dielectric-dependent PBE0 gives a-Nd0.8Hf0.2O1.16N0.29 on germanium (remark: a learned potential made the glass; this method failed its lab check; 4f levels left out) a calculated energy gap of the insulator of 3.749 eV.